First-principles data

When the reaction Ga-O + H2O → Ga-OH + H-O of one molecule with one Ga-O bond in amorphous InGaZnO4 (at one 2.13 Å bond picked for a low transition state, with the attacked Ga bonded to 5 O, and the leaving O to 2 Zn, 1 In and 1 Ga at angles of 93°, 121° and 129° to the bond) is calculated with r2SCAN+rVV10 (remark: this method missed its lab check on reaction energies; a learned potential made the glass; other bonds change too; the search is unsure in glasses with a metal; the molecule falls apart with no barrier), the overall reaction energy from the free gas molecule and guest-free glass to the product (negative if downhill) is -0.43 eV.

We ran rev-vdW-DF2//r2SCAN+rVV10 on the etch step *Ga + *AsH2 + HBr(g) → *Ga-Br + AsH3(g) (HBr turning AsH2 into AsH3, with its Br going to Ga; once the site has reacted with 2 HBr) on bare In0.5Ga0.5As(110) (1.46 nm² cell) (remark: not checked against measurements; other bonds change too; the alloy is an ordered stand-in) and found that its ΔE on going from isolated reactants to isolated products at the preferred site among those tested is -0.91 eV.